Task: estimate the DFT-r2SCAN result for the (10-14) face of hexagonal SnZnLa in P63/mmc, no. 194 (Zn termination above Sn, Sn, Zn and 4 La).
Answer: work function 3.69 eV

Task: estimate the DFT-r2SCAN result for the (111) face of B2 PdZr (Zr termination above Pd).
Answer: work function 3.23 eV

Q: What does DFT-r2SCAN give for the (10-10) face of hexagonal Fe5Th in P6/mmm, no. 191 (ThFe termination above Fe)?
A: The work function is 3.13 eV.

Experiment gives Ta (Im-3m) a work function of 4.1 eV (single crystal, (100) face, recommended from several methods).
Q: What does DFT-r2SCAN give for the (100) face of β-Ta in P42/mnm, no. 136 (Ta termination above 2 Ta)?
A: The work function is 3.92 eV.

Q: What does DFT-r2SCAN give for the (201) face of tetragonal Zn4ZrY3 in P4/mmm, no. 123 (a half-occupied layer of Y termination above Zn, Y, Zn and Zr)?
A: The work function is 3.43 eV.

Task: estimate the DFT-r2SCAN result for the (010) surface of SrNiIn4 in Cmcm (ending in 2 In over In).
Answer: work function 4.03 eV

Task: estimate the DFT-r2SCAN result for the (110) face of cubic AlV3 in Pm-3n, no. 223 (2 Al termination above 2 V).
Answer: work function 4.39 eV

Q: What does DFT-r2SCAN give for the (110) face of monoclinic HgCu2GeSe2S2 in C2, no. 5 (Hg termination above Se)?
A: The work function is 5.39 eV.

Task: estimate the DFT-r2SCAN result for the (100) face of orthorhombic WP (P termination above W).
Answer: work function 5.00 eV

Task: estimate the DFT-r2SCAN result for the (101) face of MoSi2-type CuHf2 in I4/mmm, no. 139 (Cu termination above Hf).
Answer: work function 4.12 eV

Task: estimate the DFT-r2SCAN result for the (11-2) face of monoclinic Y6As3PSe2 in C2/m, no. 12 (Y6As3PSe2 termination above Y6As3PSe2).
Answer: work function 3.02 eV

Q: What does DFT-r2SCAN give for the (100) face of orthorhombic AlW2V in Ama2, no. 40 (VWAl termination above W)?
A: The work function is 4.56 eV.

Task: estimate the DFT-r2SCAN result for the (10-10) surface of Ba3Sc2TaO9 in P-3m1 (ending in half a plane of O over BaScO, 2 O and BaTaO).
Answer: work function 5.34 eV

Q: What does DFT-r2SCAN give for the (10-10) surface of Fe3GaGe2 in P6/mmm (ending in half a plane of FeGa over Ge)?
A: The work function is 4.53 eV.

In the lab, Sm (rhombohedral, R-3m) shows a work function of 2.7 eV.
Task: estimate the DFT-r2SCAN result for the (100) face of fcc Sm (Sm termination above Sm).
Answer: work function 2.65 eV

Q: What does DFT-r2SCAN give for the (011) surface of NbV2B4 in Immm (ending in half a plane of Nb over V)?
A: The work function is 3.80 eV.